According to ωB97M-V//ωB97X-D3(BJ), the gas-phase dissociation TiMeCl3 → TiMeCl2 + Cl (remark: not checked against measurements) has a bond dissociation energy (BDE) at 0 K of 4.03 eV. At the PBE0-D3(BJ)//ωB97X-D3(BJ) level, cleavage of the AsH2–CF3 bond in gas-phase AsH2(CF3) (remark: not checked against measurements) shows a bond dissociation energy (BDE) at 0 K of 2.60 eV. According to r2SCAN-D4//ωB97X-D3(BJ), the gas-phase dissociation TiCl3Br → TiCl3 + Br (remark: not checked against measurements) has a bond dissociation energy (BDE) at 0 K of 3.52 eV. According to CCSD(T)//ωB97X-D3(BJ), the gas-phase dissociation SnH2(NH2) → SnH2 + NH2 (remark: not checked against measurements) has a bond dissociation energy (BDE) at 0 K of 2.05 eV. At the PBE0-D3(BJ)//ωB97X-D3(BJ) level, the gas-phase dissociation MgH(tBu) → Mg(tBu) + H (remark: not checked against measurements) shows a bond dissociation energy (BDE) at 0 K of 2.64 eV. At the r2SCAN-D4//ωB97X-D3(BJ) level, the gas-phase dissociation Si(NH2)(NMe2)3 → Si(NMe2)3 + NH2 (remark: not checked against measurements) shows a bond dissociation energy (BDE) at 0 K of 4.39 eV. At the r2SCAN-D4//ωB97X-D3(BJ) level, the gas-phase dissociation TiF4(OMe2) → TiF3(OMe2) + F (remark: not checked against measurements) shows a bond dissociation energy (BDE) at 0 K of 5.93 eV. According to PBE0-D3(BJ)//ωB97X-D3(BJ), the vapor-phase elimination of atomic Cl from SbCl2(NCO) to give SbCl(NCO) (remark: not checked against measurements) has a bond dissociation energy (BDE) at 0 K of 3.38 eV.